First-principles data

compound; symmetry; system; functional; remark; result
trigonal Pt₄S₂Se₃Te₃; P3m1, No. 156; Cl dopant on a S site (Cl_S) (site 1 of 2), with 25% chlorine; DFT-LDA; -; DOS within ~0.4 eV of E_F 0.385 states/eV per atom
tetragonal Fe₂Ni; I4/mmm, No. 139; Cr dopant on a Fe site (Cr_Fe), biaxial ε_∥ = -2% on (001), 25% Cr; PW91; doubtful; "DOS within ~0.4 eV of E_F 1.053 states/eV per atom; spin polarization P close to the Fermi level -33.54 %; total magnetic moment per cell 5.182 μB; largest local magnetic moment (spin contribution) 2.278 μB"
PtPd2; P-3m1; -; DFT (PBE); doubtful; DOS within ~0.4 eV of E_F 1.508 states/eV per atom
monoclinic Mo₃Co₃Ge₂Si₂; Pm, No. 6; -; DFT-LDA; -; DOS within ~0.4 eV of E_F 0.900 states/eV per atom
C14 HfAl₂; P6₃/mmc, No. 194; Ta dopant on a Hf site (Ta_Hf), sublattice concentration 1/12; DFT (PBE); -; DOS within ~0.4 eV of E_F 0.361 states/eV per atom
orthorhombic NiAl₃; Cmmm, No. 65; -; AM05; -; DOS within ~0.4 eV of E_F 0.426 states/eV per atom
hexagonal WCr₂P₃; P6̄m2, No. 187; Pb dopant on a Cr site (Pb_Cr), sublattice concentration 1/8; r²SCAN+rVV10; -; DOS within ~0.4 eV of E_F 0.509 states/eV per atom
monoclinic PdTa₂S₃Se₃; Cm, No. 8; neutral vacancy on the Ta sublattice (V_Ta) (next to 3 S and 4 Se), supercell of 27 atoms; r²SCAN+D3(BJ); -; DOS within ~0.4 eV of E_F 0.193 states/eV per atom
monoclinic Ge₃C; C2/m, No. 12; Sb dopant on a Ge site (Sb_Ge) (4-fold site), with 3.33% antimony; DFT (PBE); -; DOS within ~0.4 eV of E_F 0.131 states/eV per atom
orthorhombic WSiGe; Cmmm, No. 65; Sn dopant on a Ge site (Sn_Ge), with 8.33% tin; DFT (r2SCAN); -; DOS within ~0.4 eV of E_F 0.160 states/eV per atom
hexagonal LiYGa₄; P6̄m2, No. 187; neutral antisite Y on the Ga sublattice (Y_Ga) (7-fold site), supercell of 36 atoms; DFT-LDA; -; DOS within ~0.4 eV of E_F 0.278 states/eV per atom
orthorhombic Ir₂PdNi₃Si₃; Amm2, No. 38; -; DFT (r2SCAN); -; "DOS within ~0.4 eV of E_F 0.446 states/eV per atom; enthalpy of mixing ΔH_mix from the P6̄2m end members PdNiSi and IrNiSi -7.380 meV atom⁻¹"
rhombohedral ZrTaSi₂; R3̄m, No. 166; -; optB88-vdW; -; DOS within ~0.4 eV of E_F 0.516 states/eV per atom
FeNiB2; Pmn21; Mn substituting for Fe, 12.5% Mn; DFT (PBEsol); -; "DOS within ~0.4 eV of E_F 0.543 states/eV per atom; spin polarization P close to the Fermi level -24.27 %; total magnetic moment per cell 3.664 μB; largest local magnetic moment (spin contribution) 1.080 μB"
orthorhombic ZrTiSi₄; Amm2, No. 38; neutral vacancy on the Ti sublattice (V_Ti), supercell of 30 atoms; DFT (PBEsol); -; DOS within ~0.4 eV of E_F 0.257 states/eV per atom
tetragonal RuRhAl₂; P4/mmm, No. 123; neutral antisite Rh on the Ru sublattice (Rh_Ru), supercell of 32 atoms; revTPSS; -; DOS within ~0.4 eV of E_F 0.347 states/eV per atom
trigonal Pd₆GeSi₂; P31m, No. 157; -; DFT (r2SCAN); -; DOS within ~0.4 eV of E_F 0.207 states/eV per atom
tetragonal InN; I4/mmm, No. 139; neutral H at an interstitial site (Hᵢ), biaxially strained by -0.75% in the (001) plane, cell of 32 atoms; DFT (PBE); -; DOS within ~0.4 eV of E_F 0.054 states/eV per atom
tetragonal InGaTe₂; P4/mmm, No. 123; Pb dopant on an In site (Pb_In), with 25% lead; DFT (r2SCAN); -; DOS within ~0.4 eV of E_F 0.401 states/eV per atom
Zn7Ag; P-6m2; -; vdW-DF-C09; -; DOS within ~0.4 eV of E_F 0.178 states/eV per atom
tetragonal Ir₂AlGa; P4/mmm, No. 123; -; DFT-LDA; -; DOS within ~0.4 eV of E_F 0.279 states/eV per atom
hexagonal MoVTe₄; P6̄m2, No. 187; Sb dopant on a Te site (Sb_Te) (next to 3 Mo), with 25% antimony; rev-vdW-DF2; -; "DOS within ~0.4 eV of E_F 0.736 states/eV per atom; spin polarization P close to the Fermi level -8.47 %; total magnetic moment per cell 0.638 μB; largest local magnetic moment (spin contribution) 0.741 μB"
Hf2TaNbC4; C2/m; -; DFT (PBE); -; DOS within ~0.4 eV of E_F 0.294 states/eV per atom
orthorhombic AgCuAu₂Sn₂; Cmcm, No. 63; -; DFT-LDA; -; DOS within ~0.4 eV of E_F 0.343 states/eV per atom
orthorhombic MgScB₄; Immm, No. 71; -; DFT-LDA; -; DOS within ~0.4 eV of E_F 0.200 states/eV per atom
orthorhombic Sc₃Zr₃FeTe₂; Amm2, No. 38; -; DFT (PBE); -; DOS within ~0.4 eV of E_F 1.023 states/eV per atom
Ti2GeSi3; C222; -; PW91; -; DOS within ~0.4 eV of E_F 0.352 states/eV per atom
rhombohedral HgGeO₃; R32, No. 155; -; DFT-LDA; -; DOS within ~0.4 eV of E_F 0.037 states/eV per atom
HfTa2C3; P-3m1; -; DFT (PBE); -; DOS within ~0.4 eV of E_F 0.275 states/eV per atom
monoclinic Zr₄CN₃; C2/m, No. 12; S dopant on a N site (S_N) (site 2 of 2), with 16.7% sulfur; DFT (PBEsol); doubtful: the average over energy may be far from the value at the Fermi level itself, and can even change the other way; DOS within ~0.4 eV of E_F 0.281 states/eV per atom
cubic Ti₃Pt; Pm3̄n, No. 223; Hf dopant on a Ti site (Hf_Ti), sublattice concentration 1/24; SCAN; -; DOS within ~0.4 eV of E_F 1.057 states/eV per atom
orthorhombic Fe₅Ni₃; C222, No. 21; +2% in-plane biaxial strain, (001)-oriented (pseudocubic {110}); LDA (VWN); -; "DOS within ~0.4 eV of E_F 1.249 states/eV per atom; spin polarization P close to the Fermi level -25.15 %; largest local magnetic moment (spin contribution) 2.535 μB"